Task: estimate the DFT-PBEsol result for the (1 0 0) surface of Th2S3-type Ti2O3 (7.8-Å-thick slab).
Answer: E_vac − E_F 4.56 eV
Experimentally, Ti2O3 (R-3c) has a work function of 3.9 eV (single crystal, (10-12) face, UHV cleaved).

Q: What does DFT-PBEsol give for the (1 0 0) surface of rutile SnO2 (11.9-Å-thick slab)?
A: The nearest-neighbor distance averaged over all atoms is 2.045 Å, the height difference between the highest and lowest nuclei in the film is 11.70 Å and the minimum nearest-neighbour distance is 2.012 Å.

Task: estimate the revPBE result for a (110) film of ZnSe (~8 Å thick, outermost Se replaced by Te).
Answer: calculated energy band gap 1.81 eV

Task: estimate the PBE+D3(BJ) result for phosphorus on the sulfur site (P_S) (site 6 of 7) in trigonal Mo3NbS7Se (space group P3m1, #156) (on 1 of 21 sublattice sites).
Answer: substitutional energy 2.18 eV

Q: What does SevenNet-l3i5 (machine-learned potential) give for Fe4AlGeO8 (space group F-43m)?
A: The bulk modulus B_0 is 148 GPa.

Q: What does DFT-PBEsol give for the (0 0 1) surface of monoclinic ordered W0.5Mo0.5 (space group P21/m, #11) (15.4-Å-thick slab)?
A: The surface energy γ is 3.71 J m-2.

Q: What does DFT (LDA) give for the (1 1 0) surface of tetragonal ordered Ta0.5Nb0.5C (space group P4/mmm, #123) (8.9-Å-thick slab) (remark: doubtful)?
A: The electronic density of states near the Fermi level (within about 0.2 eV) is 0.426 states/eV per atom.

Task: estimate the rVV10 result for tetragonal ordered Mg0.5Cd0.5O (space group P4/mmm, #123).
Answer: elastic Debye temperature θ_D 488.2 K

Task: estimate the DFT-PBE result for monoclinic MoFeSi2 (space group P21, #4) (remark: doubtful: it includes the strain energy of another functional's geometry).
Answer: E_f -0.31 eV per atom

Task: estimate the DFT-r2SCAN result for the (110) surface of stishovite (SiO2) (space group P42/mnm) (11.9 Å film).
Answer: nearest-neighbor distance averaged over all atoms 1.725 Å, height difference between the highest and lowest nuclei in the film 11.31 Å and minimum nearest-neighbour distance 1.664 Å

Task: estimate the r2SCAN+rVV10 result for orthorhombic WTe2.
Answer: electronic density of states near the Fermi level (within about 0.4 eV) 0.218 states/eV per atom

Q: What does DFT-PBEsol give for hexagonal Co6MoTa (space group P-6m2, #187)?
A: The electronic density of states near the Fermi level (within about 0.4 eV) is 0.951 states/eV per atom.

Q: What does vdW-DF give for the (1 0 0) surface of D022 Al3V (3.8-Å-thick slab)?
A: The net magnetic moment μ is 0.42 μB per atom.

Task: estimate the DFT-HSE06 result for barium on the strontium site (Ba_Sr) in B1 SrS (on 1 of 16 sublattice sites).
Answer: calculated largest spacing between adjacent energy levels near the Fermi level 3.451 eV and calculated energy of the lowest unoccupied state relative to the highest occupied state 3.451 eV
Experiment gives undoped SrS (face-centred cubic, Fm-3m) a band gap of 4.3 eV.

Q: What does DFT-PBE give for neutral barium on the sodium site (Ba_Na) in tetragonal ordered Na0.5Li0.5Ba0.75Sr0.25H3 (space group P-4m2, #115) (simulation box of 40 atoms) (remark: doubtful: the moment doesn't fit the electron count, so bands are partly filled on this k-mesh)?
A: The total magnetization of the cell is 0.821 μ_B and the largest atomic spin magnetic moment is 0.115 μ_B.

Task: estimate the r2SCAN+rVV10 result for monoclinic InScLa2O6 (space group P21/c, #14).
Answer: calculated energy band gap 4.84 eV